Within rev-vdW-DF2, the band of the wag of CH2 bonded to C and Ru (the higher in wavenumber of 2 such; one mode per cell) at the reacting site after the step Ru(dmbd)(CO)3 → Ru(dmbd)(CO)2* + CO* (dmbd = 2,3-dimethylbutadiene) on Mo(110) (clean) (lateral cell size 1.1 nm²) (remark: not checked against measurements; the product may have lower forms) is found to have an integrated IR absorption intensity per cell, polarised along the surface normal of 0.2 km/mol.
The carbon–tungsten complex (C_S–W_Mo) in 2H-molybdenum disulphide (2H polytype, at the measured lattice, charge 0, Cs symmetry, local vibrational mode: the highest of 3, mainly a stretch of W-C) was studied in r2SCAN, where its ¹²C→¹³C isotope shift of the harmonic frequency for the defect's C atom equals -24.2 cm^-1.
Within harmonic transition-state theory on RPBE//rev-vdW-DF2, CH3CH2OH(ads) → CH3CHOH(ads) + H(ads) on Ir(111) with 1.9 nm⁻² of preadsorbed hexafluoroacetylacetonate (1.61 nm² cell, hfac: hexafluoroacetylacetonate) (remark: the barrier may be too high, as the path starts above the reactants' lowest state; any barrier to entering the layer is left out) is found to have a log10 of the reactive sticking probability at 300 °C, assuming no blocking by the layer of -14.0.
Within ωB97M-V/SMD//B3LYP-D4 with no outer waters, [Cr(C2H3N3)2(H2O)4]³⁺(aq) (octahedral, quartet, ligand bound by 2 ring N, protonated at ring N ×2; ligand, in any protonation state: 1,2,4-triazole) is found to have a net atomic charge of chromium from intrinsic atomic orbitals of 1.53 e, a mean intrinsic atomic orbital charge per 1,2,4-triazole ligand of 0.35 e, a mean IAO fragment charge per aquo ligand of 0.19 e, a max q_IAO(H) of 0.452 e and a spin population ρ_s(Cr) of 2.99.
The aluminum–vacancy complex (Al_Si–V_O) in zirconium silicate (I4_1/amd) (charge +2, spin 1/2, about C1 symmetry, nucleus: O with 1 Si at 1.62 Å and 2 Zr at 2.18 to 2.28 Å, 2.45 Å from the atom with the most spin) was studied in HSE06, where its ¹⁷O principal hyperfine coupling constant (smallest in magnitude) equals -1.59 MHz, its intermediate-magnitude principal value of the ¹⁷O hyperfine tensor equals -2.34 MHz, its ¹⁷O A-tensor eigenvalue of largest magnitude equals -9.24 MHz and its A_iso^core(¹⁷O) equals 1.67 MHz.
Germanium diffusion via vacancies in Ru2Al3 (I4/mmm) (from substitutional Ge on the Ru sublattice plus an Ru vacancy, the most stable pair having Ge on an Al site) was studied in r2SCAN (remark: not checked against measurements; an upper bound; activation energies built on it missed their lab check), where its barrier to migration parallel to the (001) plane equals 3.40 eV, its upper bound on the migration barrier for three-dimensional diffusion equals 6.38 eV and its maximum saddle-point energy of the dopant-moving jumps, with the lowest dopant–vacancy pair as zero equals 2.50 eV.
Within r2SCAN on r2SCAN+rVV10 geometries, the reaction Al-O + H2O → Al-OH + H-O of one molecule with one Al-O bond in amorphous LaAlO3 (at one 1.78 Å bond picked as typical, with the attacked Al bonded to 4 O, and the leaving O to 2 Al and 1 La at angles of 114° and 122° to the bond) (remark: not checked against measurements; a learned potential made the glass; other bonds change too; the search is unsure in glasses with a metal) is found to have an encounter complex energy relative to the infinitely separated molecule and glass of -0.22 eV.
Within PBEsol on HSE06 geometries, Si on B's site next to Si on B's site in BN (F-43m) (charge +1, spin 1/2, about C2v symmetry, nucleus: N with 3 B at 1.57 Å and 1 Si at 1.73 Å, 1.73 Å from the atom with the most spin, mean of 2 alike) is found to have a ¹⁴N isotropic hyperfine coupling constant of 14.8 MHz, a ¹⁴N anisotropic hyperfine constant b (A∥ = a + 2b) of 0.32 MHz, a ¹⁴N quadrupole coupling constant e²qQ/h of -0.69 MHz and a ∫(ρ↑ − ρ↓) dV over the atom's Voronoi cell of 0.008 electrons.
Within r2SCAN ΔSCF on r2SCAN+rVV10 geometries, a Cl atom (bonded to Ga; one of 3 alike) of intact adsorbed GaCl3 on α-SiO2(0001) (quartz) with 9.7 geminal Si–OH groups per nm² (θ = 0.70 nm⁻²) (remark: its lab check passed, but had no case like this) is found to have a Cl 2p3/2 binding energy (referenced to the vacuum level of the adsorbate-free surface, calibrated to one measured line) of 204.73 eV.
The Si-Ti complex formed by replacing two Cu atoms with one Si and one Ti in copper (Fm-3m) (108-site cell, d_pair = 4.43 Å, site-to-site distance 4.37 Å, 2 host neighbors in common) was studied in PBEsol on rescaled r2SCAN geometries (remark: the same calculation in r2SCAN missed its lab check on indium's pairs in Cu and Ag), where its E_b (positive if bound) equals 0.001 eV.
the Ir adatom on single-layer 1T-HfS2 was studied in rev-vdW-DF2 (remark: the same calculation in r2SCAN+rVV10 missed its lab check on barriers), where its adatom migration barrier for hopping in the most favourable direction equals 0.466 eV.
Within r2SCAN on r2SCAN+rVV10 geometries, a Cl atom (in Cl4HMo; bonded to Mo; 5.1 Å above the adsorbate-free surface's top heavy atom) of reacted MoOCl4 (split into Cl4Mo (on H) and O (on Si)) on Si(100)-(2×1), with one H on each dimer atom (coverage 0.85 per nm²) (remark: other products may be lower; less sure, as electrons probably drifted into a level that the hole pulls down) is found to have a net Bader charge of the core-ionized chlorine atom, core-hole charge included of 0.10 e and a Bader electrons gained by the adsorbate upon core-hole creation (overestimates the charge transfer) of 0.22.
a freestanding (0001)-oriented film of wurtzite GaN (P63mc, 7 cation layers thick) (2×2 periodicity with 3 × (OH⁻ on the positive-polarization face + H⁺ on the negative-polarization face), Y_Ga doping of 1 per 35 Å² cell in the outermost cation layer at the positive-polarization face) was studied in LDA on r2SCAN+rVV10 geometries (remark: not checked against measurements; sensitive to the arrangement of H), where its ΔE_vac(doped) − ΔE_vac(undoped) with ΔE_vac taken as positive minus negative polar face equals 0.02 eV.
Germanium diffusion via vacancies in niobium monocarbide (Fm-3m) (occupying the Nb lattice site, associated with a missing Nb atom) was studied in RPBE on r2SCAN geometries (remark: not checked against measurements; the ideal crystal is unstable in this method; activation energies built on it missed their lab check), where its migration energy for three-dimensional diffusion equals 4.00 eV and its maximum saddle-point energy of the dopant-moving jumps, with the lowest dopant–vacancy pair as zero equals 1.20 eV.
A C atom (in C3H9Si; bonded to 3 H and Si; C-Si 1.87 Å) of reacted SiMe3Cl (split into C3H9Si (on O) and Cl (on Zr)) on fluorinated monoclinic ZrO2(001), with 7.5 bridging F per nm² (coverage 0.93 per nm²) was studied in r2SCAN on r2SCAN+rVV10 geometries (remark: other products may be lower), where its ground-state q_Bader(C) equals -0.65 e, its net Bader charge of the core-ionized carbon atom, core-hole charge included equals -1.40 e and its Bader electrons gained by the adsorbate upon core-hole creation (overestimates the charge transfer) equals 0.12.
Within r2SCAN+rVV10//rev-vdW-DF2, the formation of 2 O* from surface-bound O2 on the (0001) facet of Ru with PF3 already adsorbed at an areal density of 2.9 nm⁻² (simulation cell of 1.02 nm² in the surface plane) (remark: the same calculation in rev-vdW-DF2 missed its lab check on clean surfaces' barriers; any barrier to entering the layer is left out; the saddle is mainly another motion than the bond's breaking) is found to have an E_TS − E(gas-phase reactant) of -1.98 eV.
an O dangling bond (backed by two Hf) near the interface of amorphous HfO2 on monolayer MoS2 (1.2 Å into the amorphous HfO2 from interface 1, total charge 0, reaction: O-H → bare O + H on a nearby anion) was studied in r2SCAN+rVV10 (remark: one path at one site in one model; not checked against measurements), where its activation energy of the forward reaction equals 0.80 eV.
An yttrium-for-calcium substitution in calcium fluoride (Fm-3m) (total spin moment of 1 μB in the 0 charge state and 0 μB in the -1 charge state, with a metastable structure in the 0 charge state) was studied in r2SCAN (remark: one charge is never the lowest (negative U); such values missed their lab check), where its photoluminescence linewidth at 0 K for recombination of a valence-band hole with the defect in charge state -1 equals 0.57 eV.
Within HSE06, In on P's site in zinc-blende InP (F-43m) (charge +2, spin 1, about C3v symmetry, nucleus: In with 4 P at 2.54 to 2.57 Å, 6.49 Å from the atom with the most spin, mean of 6 alike) (remark: the ground state is unsure) is found to have a ∫(ρ↑ − ρ↓) dV over the atom's Voronoi cell of 0.012 electrons, a PAW-sphere s spin population of the atom of 0.002 electrons, a p contribution to the site's PAW-sphere spin magnetisation of 0.009 electrons and an integrated d spin density inside the atomic PAW sphere of 0.003 electrons.
An indium-for-aluminum substitution in sapphire (aluminum oxide) (total magnetization (μB): 1 for q = +1, 0 for q = 0) was studied in r2SCAN (remark: one charge would lose its carrier to a band; depends on the cell's size; from an extrapolated curve; such values missed their lab check), where its Franck–Condon energy E_FC in final charge state +1, from the ground-state geometry of initial charge state 0 equals 0.44 eV and its Huang–Rhys factor in charge state +1, starting from the geometry of charge state 0 equals 4.6.
An ordered monolayer of the phosphonic acid C11H25O4P (R-PO(OH)2 → RPO3H* + ½ H2, R = 11-hydroxyundecyl) on clean RuAl(110) (Γ = 3.99 molecules nm⁻², 1/cell) was studied in rev-vdW-DF2 (remark: this kind of calculation missed its lab check; r2SCAN+rVV10's magnetism here may be an artefact; such tilts were far too large), where its chain tilt θ_t away from the perpendicular to the surface equals 46 deg.
An O atom (bonded to 4 In; to 3 In and 1 Zn without the defect; 2.44 Å from the defect) at an O vacancy with one H 2.3 Å away (charge -1; as H on metal; the missing O was bonded to 1 In and 3 Zn; the metals nearest to the vacant site are In at 1.5 Å, Zn at 1.7 Å, Zn at 1.9 Å, Zn at 2.4 Å and Zn at 3.4 Å) in In-Zn-O in the amorphous phase (In:Zn at. ratio 1:1) was studied in LAK on r2SCAN geometries (remark: such values missed their lab check; a learned potential made the glass; it may ionize in a larger cell; metals trap two of the electrons, and in HSE06 such forms are almost never as stable as charge +1), where its electric quadrupole coupling constant C_Q of the O-17 nucleus equals 3.05 MHz.
the Cl-covered (5.9 atoms/nm²), Al/Rh-terminated RhAl(110) surface with one H adatom added (simulation cell of 1.01 nm² in the surface plane) was studied in optB88-vdW//rev-vdW-DF2 (remark: the same calculation in rev-vdW-DF2 missed its lab check on clean surfaces), where its E_form (ref. H2(g)) equals -0.25 eV and its adsorption energy relative to that on the clean surface (positive = destabilized) equals 0.18 eV.
Within HSE06, a cadmium vacancy in cadmium telluride (global-minimum configuration found for each charge state) (remark: not checked against measurements) is found to have an ε(0/2-) − E_v of 0.55 eV, a d(E_T − E_V)/dp, 0/-2 level of -71 meV/GPa and a rate of change with pressure of E_C − E_T for the (0/-2) level of 157 meV/GPa.